| Compound | Space group | Method | Result |
|---|---|---|---|
| rhombohedral ordered Cd0.6Zn0.4S0.8Se0.2 | R3m | DFT-LDA | directionally averaged hole effective mass (harmonic mean) 0.341 mₑ |
| monoclinic BaGeIn | C2/m | HSE06 hybrid DFT | calculated band-gap energy 0.00 eV |